GeSi<sub>2</sub> in P-3m1, P = 0.5 GPa by GFN1-xTB (tight binding) => V/N 23 Å^3/atom
InHg<sub>2</sub>AgS<sub>4</sub> in I-42m, +3% [001] uniaxial strain by DFT-PBEsol => total energy per atom referenced to zero strain 1.764 meV/atom, longitudinal stress in uniaxial tension (+) or compression (−) 0.794 GPa
ScHOSe in P2<sub>1</sub>/m by DFT (r2SCAN) => theoretical lowest direct bandgap 2.201 eV
AlWMo in I4mm by DFT (LDA) => electronic density of states near the Fermi level (within about 0.2 eV) 0.754 states/eV per atom, average v<sub>F</sub> 3.582 10⁵ m/s